Within PET-MAD-S 1.6 (machine-learned potential), Ba4P2O [Cmce] (-1% equibiaxial strain in (001)) is found to have an energy relative to the unstrained structure of 1.154 meV/atom and an average in-plane normal stress (+ tensile, − compressive) of -0.583 GPa. Within HSE12, Ag3SbO4 [P-43n] ([110] axis strained uniaxially by -2%) is found to have an energy relative to the unstrained structure of 0.613 meV/atom and an axial stress under uniaxial loading (tensile positive) of -0.597 GPa. Sn7Se5Te2 [R-3m] (+4.5% [11-20]/[0001] shear strain) was studied in HISS, where its energy relative to the unstrained structure equals 8.789 meV/atom and its tangential stress equals 2.210 GPa. rock-salt CaO [Fm-3m] (+3.6% shear strain between [110] and [001]) was studied in PET-OMat-S+D3(BJ) (machine-learned potential), where its energy relative to the unstrained structure equals 3.985 meV/atom and its tangential stress equals 2.579 GPa.